Q: What does r²SCAN with HSE06 band edges give for v_Ta in half-Heusler GaPtTa (in the growth that favours it most)?
A: The formation energy with Fermi level at valence band top (charge -2) is 5.29 eV.